formula, space group, case, functional, result
Sc₃PtC, "Imma, #74", "neutral missing Pt atom (VPt), supercell of 30 atoms", r2SCAN+SOC, density of states within about 0.4 eV of the Fermi level 0.734 states/eV per atom
ZrSn₂S₄Se₂, "C2/m, #12", "freestanding sheet, 2L", r2SCAN+rVV10, cleavage energy 0.28 J/m²
MgCu2Zn10, P-1, "Au substituting for Cu (site 2 of 2), 1 in 4", r2SCAN+rVV10, density of states within about 0.4 eV of the Fermi level 0.264 states/eV per atom
β-cristobalite SiO2, I-42d, "Bi substituting for Si, 12.5% Bi", mBJ, net spin moment of the cell 1 μB; largest spin moment on one atom 0.193 μB
Sc3GeTe2, Fddd, "(001) surface, 12.0 Å film", HISS, work function 3.61 eV
Cd3Zn2Te3Se2, Cm, -, DFT (r2SCAN), volume 29.8 Å³ per atom
hexagonal-diamond Ge, P63/mmc, "Cu substituting for Ge, 1 in 48", DFT (LDA), calculated gap between filled and empty levels 0.000 eV
Co₃In₂O₈, "C2/m, #12", -, DFT (r2SCAN), shortest distance between two atoms 1.849 Å